With r2SCAN+rVV10, we obtain for Nb ad-cluster of 4 atoms on Ta(110) (lowest in energy among the heaped or upright isomers) a shortest intracluster Nb–Nb distance of 2.40 Å, a shortest distance to a surface Ta atom of 2.65 Å, a sum of the Bader charges of the cluster atoms of 0.09 e, a Σm_Hirshfeld over the cluster atoms (spin only) of 0.0 Bohr magnetons and a binding energy of the cluster to the surface, relative to the free cluster in the same frozen geometry (positive if bound) of 12.95 eV. With r2SCAN+rVV10, we obtain for Nb_3 supported on CH3-passivated Si(111), every top-layer Si atom capped by a single CH3 (lowest in energy among the heaped or upright isomers) a shortest intracluster Nb–Nb distance of 2.17 Å, a shortest distance to a surface H atom of 2.19 Å, a sum of the Bader charges of the cluster atoms of 0.38 e, a Σm_Hirshfeld over the cluster atoms (spin only) of 0.6 Bohr magnetons and a binding energy of the cluster to the surface, relative to the free cluster in the same frozen geometry (positive if bound) of 0.88 eV. Calculations on the Nb_2 cluster on a 1T-PtSe2 monolayer (energetically preferred flat adsorption geometry) with r2SCAN+rVV10 (remark: the program warned about an electronic state; the flat form isn't level) yield a shortest intracluster Nb–Nb distance of 2.15 Å, a shortest distance to a surface Se atom of 2.51 Å, a sum of the Bader charges of the cluster atoms of 1.08 e, a Σm_Hirshfeld over the cluster atoms (spin only) of 1.4 Bohr magnetons and a binding energy of the cluster to the surface, relative to the free cluster in the same frozen geometry (positive if bound) of 3.36 eV. With r2SCAN+rVV10, we obtain for a 5-atom Nb cluster on bare Ge(100), with buckled dimers (p(2×2)) (lowest flat-lying form) (remark: may include a change of the surface itself; an atom lies within the surface; the flat form isn't level) a shortest intracluster Nb–Nb distance of 2.18 Å, a shortest distance to a surface Ge atom of 2.59 Å, a sum of the Bader charges of the cluster atoms of 2.55 e, a Σm_Hirshfeld over the cluster atoms (spin only) of 0.8 Bohr magnetons and a binding energy of the cluster to the surface, relative to the free cluster in the same frozen geometry (positive if bound) of 14.18 eV. With r2SCAN+rVV10, we obtain for Nb_2 cluster on α-cristobalite SiO2(101) with 4.9 single silanols per nm² (energetically preferred flat adsorption geometry) a shortest intracluster Nb–Nb distance of 2.21 Å, a shortest distance to a surface O atom of 2.16 Å, a sum of the Bader charges of the cluster atoms of 0.92 e, a Σm_Hirshfeld over the cluster atoms (spin only) of 1.6 Bohr magnetons and a binding energy of the cluster to the surface, relative to the free cluster in the same frozen geometry (positive if bound) of 1.93 eV.